Simulation summary

- RbInPo (space group Cmcm), (001) surface, 11.0 Å film: TM (remark: doubtful: it includes the strain energy of another functional's geometry) surface energy 0.34 J/m²
- CdAg2SiSeTe3 (space group Cm), (010) slab, 4.4 Å thick film: HSE06 surface energy 0.25 J/m²
- NbTaC2 (space group P-6m2), N_C center (next to 3 Nb and 2 Ta), 1 of 16 replaced: r2SCAN lattice constant a 3.692 Å, lattice constant c 4.422 Å, mean distance from the doped site to its 5 nearest neighbours 2.161 Å, change in volume per atom -0.354 %
- ZnHg2STe2 (space group P3m1): PET-MAD-S 1.6 (machine-learned potential) energy of formation -0.35 eV per atom
- Cr4MoNb (space group F-43m), Re_Mo center, 1 of 4 replaced: HSE06 density of states within about 0.4 eV of the Fermi level 0.868 states/eV per atom
- Ga7BIn4P8As4 (space group Fmm2): PET-OMat-S (machine-learned potential) longitudinal speed of sound in a polycrystal 5.098 km/s, transverse speed of sound in a polycrystal 2.942 km/s, elastic Debye temperature 343.8 K
- Hf3Ti2In (space group Cmmm): PET-OMAD-S (machine-learned potential) (remark: without LO-TO splitting) top optical phonon 202 cm⁻¹
- Ce4Rh12Si (space group Im-3m), neutral Si-on-Rh antisite (12-fold site), 34-atom cell, from the pure elements: MACE-MPA-0 (machine-learned potential) defect formation energy -0.39 eV
- TiCoNi2 (space group P4/mmm), Al substituting for Co, 1 in 8: PBEsol substitution energy -0.75 eV
- W3Ta2, (001) thin film, ~8 Å slab cut parallel to the {100} planes of the cubic parent structure: HSE06 density of states within about 0.2 eV of the Fermi level 1.246 states/eV per atom
- Co2CrGe Heusler alloy, (110) slab, 8.0 Å thick film: WC work function 4.49 eV
- AlRaSiH (space group P3m1): HLE17 median energy of the optical transitions 3.275 eV
- Al2In2N3P (space group P3m1): SevenNet-l3i5 (machine-learned potential) energy of formation -0.46 eV per atom
- InAl3AsSb3 (space group P1), S substituting for As, 1 in 4: r2SCAN lattice constant a 4.383 Å, lattice constant b 7.472 Å, lattice constant c 7.508 Å, mean distance from the doped site to its 4 nearest neighbours 2.542 Å, change in volume per atom -0.064 %
- Ca2AsI (space group R-3m), (11-20) slab, 10.8 Å thick film: r2SCAN+rVV10 electron affinity 2.42 eV
- SnLaMg (space group P4/nmm), (100) slab, 13.8 Å thick film: HISS calculated band gap 0.00 eV
- Ni6CoHf2 (space group C2/m): PET-OMat-S (machine-learned potential) volume 12.6 Å³ per atom
- InAu4Ag (space group C2): r2SCAN density of states within about 0.4 eV of the Fermi level 0.290 states/eV per atom, energy of mixing from Ag5In and Au5In in the R32 structure -36.63 meV/atom
- MoCa2O5 (space group C2), (100) slab, 8.6 Å thick film: HSEsol ionization potential 6.22 eV
- BiSn3Sc8 (space group I4mm): PBEsol volume 23.2 Å³ per atom
- Heusler InPt2Sc, (110) slab, 4.6 Å thick film: r2SCAN+SOC (remark: doubtful) density of states within about 0.2 eV of the Fermi level 0.533 states/eV per atom
- In3CuSr (space group I4mm), (100) slab, 6.7 Å thick film: HSE06 work function 3.70 eV
- NbCo3Al2 (space group P4/mmm): MACE-MPA-0 (machine-learned potential) bulk modulus 189 GPa
- BaCuCrTe3 (space group P21/m), (010) surface, 6.3 Å film: HISS largest spin moment on one atom 3.755 μB